Simulation summary

Calculations on the P<sub>Si</sub> defect (next to 4 Si) in Si<sub>3</sub>C (P-4m2) (under +1.2% of biaxial strain in the (001) plane, 3.33% P) with DFT (LDA) yield a DOS within ~0.4 eV of E<sub>F</sub> of 0.082 states/eV per atom. Calculations on the Sb<sub>Ta</sub> defect in a sheet of tantalum tungsten selenide TaWSe<sub>4</sub> (1 in 6) with DFT-PBE yield a DOS within ~0.4 eV of E<sub>F</sub> of 0.343 states/eV per atom. With DFT-PBEsol, we obtain for the Vac<sub>In</sub><sup>0</sup> defect (6-fold site) in intermetallic Ni<sub>2</sub>In<sub>3</sub> (P-3m1) (30-atom cell) a DOS within ~0.4 eV of E<sub>F</sub> of 0.403 states/eV per atom. Calculations on intermetallic CaCu<sub>5</sub> (P6/mmm) with DFT (r2SCAN) yield a DOS within ~0.4 eV of E<sub>F</sub> of 0.381 states/eV per atom.